DFT results

formula	system	functional	remark	log10 k_fwd (s⁻¹) at 200 °C	log10 k_fwd (s⁻¹) at 300 °C	log10 k_fwd (s⁻¹) at 400 °C
the reaction Mo(CH2CHCH2)Cp(CO)2* → Mo(CH2CHCH)Cp(CO)2* + H* on Mo(110) precovered with 4.6 H per nm²	1.75 nm² cell	harmonic transition-state theory on r2SCAN+rVV10//rev-vdW-DF2	the same calculation in rev-vdW-DF2 missed its lab check on clean surfaces' barriers; a bond is so stretched that an adsorbate may be little more than its pieces; an adsorbed state may be short-lived; may be too fast, as any rise to the separated fragments isn't counted	8.0	8.9	9.5